First-principles data

* 2×1-reconstructed Si0.5Ge0.5(100) surface, one H per dimer atom, etch step (*Ge)2(*GeH)SiH + Cl2(g) → (*Ge)2SiHCl + *GeHCl (Cl2 breaking the Si-Ge dimer bond), initial first coordination shell of one Si: H at 1.49 Å and Ge at 2.38, 2.39, 2.44 Å, in-plane cell area 1.22 nm²: transition-state theory on rev-vdW-DF2//r2SCAN+rVV10 (remark: r2SCAN+rVV10 missed its lab check on barriers; a lower path may exist; one random arrangement of the alloy) log10 r (r in s⁻¹ per free site) from the gas phase at 1 Torr, 25 °C 3.2, log10 r (r in s⁻¹ per free site) from the gas phase at 1 Torr, 250 °C 3.1, log10 r (r in s⁻¹ per free site) from the gas phase at 1 Torr, 600 °C 3.2, log10(k/s⁻¹) from the adsorbed state at 25 °C 9.3, log10(k/s⁻¹) from the adsorbed state at 250 °C 10.7, log10(k/s⁻¹) from the adsorbed state at 600 °C 11.4
* splitting of the Si–Si linkage in Si(SiH3)(OH)2-SiH3 (a molecular model of silicon) by the combined action of HF and H3O⁺ in water, associative route in 1 M pre-associated etchant with 3 extra explicit solvent waters: ωB97M-V/SMD//B3LYP-D4 (remark: this method missed its lab check) Δ‡G at 25 °C (greatest increase from the reactants or any preceding local minimum) 87.6 kJ/mol, log10 of the reaction rate per bond in 1/s from the Eyring equation at 25 °C with the preassociated etchant complex at 1 M -2.6
* AlN(10-10) slab with 2.2 HBr per nm² adsorbed on its originally bare surface, cell area 0.93 nm²: rev-vdW-DF2//r2SCAN+rVV10 vacuum level offset between the modified and unmodified surfaces (modified minus unmodified), referenced to the bulk-like region of the slab 0.90 eV
* Ta/1T-HfS2 monolayer with one upper-face S monovacancy (one Ta atom, no substrate): HSE06+rVV10 on r2SCAN+rVV10 geometries (remark: not checked against measurements) through-layer migration barrier for an atom landing on the upper face, relative to its landing site 2.45 eV, out-of-plane diffusion barrier across the sheet from the bottom side, from the landing site 2.92 eV
* interstitial C at the asymmetric 53° GB in hexagonal close-packed Ru with boundary planes (12 -10 -2 3)/(-4 -6 10 13), MLFF-screened site, rank 64 out of 123 counting from the most stable, areal solute concentration 0.77 atoms/nm²: r2SCAN + Landauer transport (remark: this method missed its lab check on pure metals' clean boundaries) increase in resistance-area product over the clean boundary 0.021 fΩ m², specific resistance (resistance × area) 0.808 fΩ m², mean electron reflection probability for incidence from the (12 -10 -2 3) grain 52.6 %, mean electron reflection probability for incidence from the (-4 -6 10 13) grain 59.7 %, specific Landauer conductance (per unit area) 0.6953 ×10¹⁵ S/m²
* bare Au(111), ordered monolayer of the thiol C11H24S (R-SH → RS* + ½ H2, R = undecyl), 5.49 molecules per nm², 2 per cell: BEEF-vdW on rev-vdW-DF2 geometries (remark: not checked against measurements; without the metal adatoms that real thiolates bind; without the herringbone reconstruction) reaction energy per molecule relative to the uncoated surface and gas-phase molecules (negative = favorable) -0.41 eV
* amorphous indium gallium zinc oxide with an atomic ratio of In:Ga:Zn = 2:1:3, Ga atom (bonded to 5 O; 3.49 Å from the defect) at interstitial H (charge -1; as H on metal; nearest metals Zn at 1.6 Å, Zn at 1.7 Å, In at 2.9 Å, In at 3.1 Å and Zn at 3.3 Å): LAK on r2SCAN geometries (remark: such values missed their lab check; a learned potential made the glass; usually not the lowest form at this charge) ⁷¹Ga NMR quadrupolar coupling parameter C_Q 14.6 MHz
* Lu + Tl system (two neutral atoms in free space), lowest-energy state found, ratio of the interatomic potential to the unscreened nuclear repulsion: scalar-relativistic r2SCAN (remark: not checked against measurements; lacks spin-orbit coupling, which matters here) screening function χ at an internuclear separation of 2 Å 0.000115, screening function χ at an internuclear separation of 2.2 Å 3.33e-05, screening function χ at an internuclear separation of 2.4 Å -1.37e-05, screening function χ at an internuclear separation of 2.6 Å -3.92e-05
* orthorhombic titanium disilicide (#70), substitutional Mg on the Ti site (MgTi), lattice parameters ordered a < b < c: PBEsol (remark: not checked against measurements) formation energy relative to the most stable Mg site in the extreme Ti-rich limit, where a native defect has zero formation energy 2.21 eV, formation energy relative to the most stable Mg site in the extreme Si-rich limit, where a native defect has zero formation energy 0.00 eV, E_f − E_f,min for Mg sites at mid-range chemical potentials 0.00 eV
* H abstraction from AlH(N(CH3)2)* by the W(110) surface giving Al(N(CH3)2)* + H*: rev-vdW-DF2 length of the breaking Al-H bond in the transition state 2.04 Å, rigid-slab imaginary frequency at the first-order saddle point, given as a positive number 471 1/cm, transition-state net Bader charge of the adsorbate 0.11 e, ΔZPE‡ (forward) -0.04 eV
* adsorbate-free Ir(111), F atom (bonded to Ir of the surface; one of 3 alike) of reacted SF6 (split into F3S (on Ir) and 3 × F (on Ir)), adsorbed at a surface density of 0.98 × 10¹⁴ per cm²: r2SCAN on r2SCAN+rVV10 geometries (remark: other products may be lower) atoms-in-molecules (AIM) charge on F in the ground state -0.61 e, final-state Bader charge of F, including the core-hole charge -0.01 e, extra electrons in the adsorbate's Bader volumes with the core hole relative to the ground state (overestimate of charge transfer) 0.51
* the gas-phase reaction Hf(CH3)2Cp2 + cyclo[OSiH2OSiH2OSiH2OSiH2] → Hf(OSiH2OSiH2OSiH2OSiH2CH3)(CH3)Cp2, second reactant: a molecular model of a siloxane ring of four Si; surface modeled: silica: ωB97M-V//ωB97X-D3(BJ) κ_Eckart (highest TS, 100 °C) 1, κ_Eckart (highest TS, 200 °C) 1, κ_Eckart (highest TS, 300 °C) 1, κ_Eckart (highest TS, 400 °C) 1
* gaseous SnH2(SiH3)⁻, singlet, anion of: dihydrido(silyl)tin: ωB97X-D3(BJ) distance from central Sn to ligand H 1.783 Å, Sn–Si distance 2.602 Å, H–Sn–H angle 93 degrees, H–Sn–Si valence angle 92 degrees
* gas-phase formation of Ti(OOH)Cl3 and HCl from TiCl4 and H2O2 by protonolysis: ωB97X-D3(BJ) H–Cl internuclear separation for the new bond in the second-listed product 1.28 Å, Mayer bond order of the new H-Cl bond in the second product 0.99
* dissociation of Ta(NH3)I5* into Ta(NH3)I4* and I* on N-terminated ε-TaN(10-11): rev-vdW-DF2 (remark: this method missed its lab check) activation energy (E_a) relative to the adsorbed reactant state 0.04 eV
* gas-phase reaction SiMe(NMe2)3 + HF → SiF(NMe2)3 + CH4: transition-state theory on ωB97M-V//PBE0-D3(BJ) (remark: not checked against measurements; the barrier from the reactants' complex may be much higher) log10(k_obs/s⁻¹) under pseudo-first-order conditions, 100 Pa co-reactant, 200 °C -14.4, log10(k_obs/s⁻¹) under pseudo-first-order conditions, 100 Pa co-reactant, 300 °C -11.5, log10(k_obs/s⁻¹) under pseudo-first-order conditions, 100 Pa co-reactant, 400 °C -9.5